{"formula": "cubic Co4 Sm3 Sn13", "sg": "Pm3̄n", "xc": "r2SCAN", "states at the Fermi level [per eV per atom]": 0.36}
{"formula": "orthorhombic Mo2 W1", "sg": "Cmcm", "xc": "r2SCAN", "mean interband ε2 from 800 to 2500 nm": 20}